Computed values

HSE06 ΔSCF on r2SCAN geometries gives a Ga atom (neighbours O at 1.82, 1.86, 1.87 and 1.89 Å; nearest metal In at 2.96 Å; 2.83 Å from the defect) at interstitial H (charge +1; as a hydroxyl; nearest metals In at 2.6 Å, In at 2.6 Å, Ga at 2.8 Å, Zn at 3.4 Å and In at 3.5 Å) in a-InGaZnO<sub>4</sub> (low density, 4.75 g/cc) (remark: not checked against measurements; a learned potential made the glass; without the cell's charged background, about 0.2 eV higher per unit of positive charge) a core-level Ga 2p binding-energy shift (relative to its element's mean in the defect-free film) of 0.21 eV.

r2SCAN ΔSCF gives a Ga atom (neighbours O at 1.88, 1.91, 1.97 and 2.35 Å; H at 1.54 Å; nearest metal Ga at 3.08 Å; 1.54 Å from the defect) at an O vacancy holding one H (charge -1; as H on metal; the missing O was bonded to 3 Ga; nearest metals Ga at 1.7 Å, Ga at 1.9 Å, Ga at 2.3 Å, Ga at 3.4 Å and Ga at 3.6 Å) in amorphous Ga2O3 (remark: not checked against measurements; a learned potential made the glass; metals trap two of the electrons, and in HSE06 such forms are almost never as stable as charge +1; without the cell's charged background, about 0.2 eV higher per unit of positive charge) a core-level Ga 2p binding-energy shift (relative to its element's mean in the defect-free film) of -0.06 eV.